- PtTe2 (P-3m1): r²SCAN+rVV10 electron affinity EEA of the free-standing monolayer 4.13 eV, layer thickness between outermost atomic planes 2.81 angstrom, single-layer strain on separation from the parent crystal -2.0 %, center-to-center distance between adjacent layers in the bulk 5.30 angstrom, shortest distance between atoms in adjacent layers 3.48 angstrom
- Tl2HgI2F2 (C2/m): r²SCAN+rVV10 electron affinity EEA of the free-standing monolayer 3.85 eV, layer thickness between outermost atomic planes 4.05 angstrom, center-to-center distance between adjacent layers in the bulk 6.81 angstrom, shortest distance between atoms in adjacent layers 3.86 angstrom
- Y2SnAt2 (R-3m): r²SCAN+rVV10 electron affinity EEA of the free-standing monolayer 3.91 eV, layer thickness between outermost atomic planes 7.42 angstrom, single-layer strain on separation from the parent crystal 0.0 %, center-to-center distance between adjacent layers in the bulk 10.86 angstrom, shortest distance between atoms in adjacent layers 4.28 angstrom
- Lu2CI2 (P-3m1): r²SCAN+rVV10 electron affinity EEA of the free-standing monolayer 4.38 eV, layer thickness between outermost atomic planes 6.73 angstrom, single-layer strain on separation from the parent crystal 0.0 %, center-to-center distance between adjacent layers in the bulk 10.30 angstrom, shortest distance between atoms in adjacent layers 4.17 angstrom
- Hg2Sn3S8 (C2/m): r²SCAN+rVV10 electron affinity EEA of the free-standing monolayer 4.70 eV, layer thickness between outermost atomic planes 3.15 angstrom, center-to-center distance between adjacent layers in the bulk 6.08 angstrom, shortest distance between atoms in adjacent layers 3.01 angstrom
- Pb2ZnO2Br2 (C2/m): r²SCAN+rVV10 electron affinity EEA of the free-standing monolayer 2.54 eV, layer thickness between outermost atomic planes 3.97 angstrom, center-to-center distance between adjacent layers in the bulk 6.62 angstrom, shortest distance between atoms in adjacent layers 3.65 angstrom
- C16H12N2O5Pb (C2/c): r²SCAN+rVV10 electron affinity EEA of the free-standing monolayer 2.17 eV, layer thickness between outermost atomic planes 14.59 angstrom, center-to-center distance between adjacent layers in the bulk 9.79 angstrom, shortest distance between atoms in adjacent layers 2.33 angstrom
- NaAu2PSe4 (I222): r²SCAN+rVV10 electron affinity EEA of the free-standing monolayer 3.61 eV, layer thickness between outermost atomic planes 2.84 angstrom, center-to-center distance between adjacent layers in the bulk 4.47 angstrom, shortest distance between atoms in adjacent layers 3.39 angstrom
- CsSnH (P21/m): r²SCAN+rVV10 electron affinity EEA of the free-standing monolayer 1.38 eV, layer thickness between outermost atomic planes 4.46 angstrom, center-to-center distance between adjacent layers in the bulk 7.30 angstrom, shortest distance between atoms in adjacent layers 4.22 angstrom
- BiInS (C2/m): r²SCAN+rVV10 electron affinity EEA of the free-standing monolayer 3.39 eV, layer thickness between outermost atomic planes 3.11 angstrom, center-to-center distance between adjacent layers in the bulk 5.63 angstrom, shortest distance between atoms in adjacent layers 3.75 angstrom
- C7H14ClN10O6Sm (P-1): r²SCAN+rVV10 (remark: 4f levels left out) electron affinity EEA of the free-standing monolayer 1.66 eV, layer thickness between outermost atomic planes 9.29 angstrom, center-to-center distance between adjacent layers in the bulk 8.30 angstrom, shortest distance between atoms in adjacent layers 1.87 angstrom
- Bi5O7F (P-1): r²SCAN+rVV10 electron affinity EEA of the free-standing monolayer 1.52 eV, layer thickness between outermost atomic planes 7.08 angstrom, center-to-center distance between adjacent layers in the bulk 8.47 angstrom, shortest distance between atoms in adjacent layers 2.97 angstrom
- AgScI4 (P2/m): r²SCAN+rVV10 electron affinity EEA of the free-standing monolayer 4.50 eV, layer thickness between outermost atomic planes 3.48 angstrom, center-to-center distance between adjacent layers in the bulk 6.80 angstrom, shortest distance between atoms in adjacent layers 4.08 angstrom
- In2Sn2Se5 (C2/m): r²SCAN+rVV10 electron affinity EEA of the free-standing monolayer 4.52 eV, layer thickness between outermost atomic planes 6.75 angstrom, center-to-center distance between adjacent layers in the bulk 9.19 angstrom, shortest distance between atoms in adjacent layers 3.44 angstrom
- CmBr3 (Cmcm): r²SCAN+rVV10 electron affinity EEA of the free-standing monolayer 4.13 eV, layer thickness between outermost atomic planes 4.33 angstrom, center-to-center distance between adjacent layers in the bulk 6.33 angstrom, shortest distance between atoms in adjacent layers 3.87 angstrom
- CdCoCl4 (C2/m): r²SCAN+U+rVV10 electron affinity EEA of the free-standing monolayer 4.61 eV, layer thickness between outermost atomic planes 2.83 angstrom, center-to-center distance between adjacent layers in the bulk 5.76 angstrom, shortest distance between atoms in adjacent layers 3.60 angstrom